Within r2SCAN+D3(BJ), As2AlB3N6 (space group #156) (under 1 GPa) is found to have a density of states within about 0.4 eV of the Fermi level of 0.174 states/eV per atom.
TiMo2ReS8 (space group Pmm2) (-0.5% biaxial strain in the (010) plane) was studied in GFN1-xTB (tight binding), where its density of states within about 0.4 eV of the Fermi level equals 0.584 states/eV per atom.
Within r2SCAN+D3(BJ), Bi4TeSe (space group P-3m1) is found to have a density of states within about 0.4 eV of the Fermi level of 0.445 states/eV per atom.
Within r²SCAN, Sn2Si4C3Ge3 (space group #156) (uniaxial [1-100] strain of +1.6%) is found to have a density of states within about 0.4 eV of the Fermi level of 0.154 states/eV per atom.
Fe3Ru3La2Si4 (space group #10) was studied in GGA-PBEsol, where its density of states within about 0.4 eV of the Fermi level equals 0.853 states/eV per atom, its spin polarisation near the Fermi level equals -41.76 %, its largest spin moment on one atom equals 1.380 μB, its shear modulus (Hill average) equals 81.40 GPa and its Young's modulus (Hill average) equals 210.2 GPa.
Within GGA-PBEsol, Ta2Se5 (space group #25) is found to have a density of states within about 0.4 eV of the Fermi level of 0.427 states/eV per atom.
Within GFN1-xTB (tight binding), Si6CGe5 (space group #156) (+1.6% biaxial strain parallel to (0001), zero out-of-plane strain) is found to have a density of states within about 0.4 eV of the Fermi level of 0.098 states/eV per atom, an energy relative to the unstrained cell of 7.427 meV/atom and a mean in-plane stress, positive in tension of 3.399 GPa.
Within GGA-PBE, Ta3Nb3V2N8 (space group P3m1) (-2% uniaxial strain along [11-20]) is found to have a density of states within about 0.4 eV of the Fermi level of 0.123 states/eV per atom.
Within GGA-PBE, Fe2NiO4 (space group #227) (under 5 GPa) is found to have a density of states within about 0.4 eV of the Fermi level of 0.800 states/eV per atom, a spin polarisation near the Fermi level of -88.63 % and a largest spin moment on one atom of 1.145 μB. Experimentally, Fe2NiO4 (inverse spinel, Fd-3m) at ambient pressure has an ordered moment of 4.73 μB (for Fe, octahedral B site, neutron diffraction).
Ir3RhO8 (space group #65) (shear strain of +2.25% between the [001] and [010] directions) was studied in GGA-PBE, where its density of states within about 0.4 eV of the Fermi level equals 0.492 states/eV per atom, its energy relative to the unstrained cell equals 1.800 meV/atom and its shear stress equals 2.361 GPa.
Within GFN1-xTB (tight binding), TiMo3Se8 (space group #25) is found to have a density of states within about 0.4 eV of the Fermi level of 0.455 states/eV per atom.
FeNi (space group #69) was studied in GGA-PBE, where its density of states within about 0.4 eV of the Fermi level equals 0.970 states/eV per atom, its spin polarisation near the Fermi level equals -36.93 % and its largest spin moment on one atom equals 2.598 μB. Experiment gives Fe0.5Ni0.5 (alloy, Fm-3m) an ordered moment of 2.54 μB (single crystal, for Fe, 300 K, disordered, neutron scattering).